Simulation summary

HISS predicts that a (010)-oriented surface of Cu2 Ge1 O3 (#9) (10.6 Å film) has a calculated smallest direct gap of 2.383 eV.

HSEsol predicts that a sheet of Nb2W2O11 (R-3m) (1 layer) has a calculated smallest direct gap of 3.778 eV.

HISS gives a (100)-oriented surface of As2 Ga3 In2 Sb3 (#44) (8.6 Å film) a calculated smallest direct gap of 1.183 eV.

hybrid DFT (HSE06) gives a (10-10)-oriented surface of Cd1 Pb2 Se3 (#164) (3.6 Å film) a calculated smallest direct gap of 1.402 eV.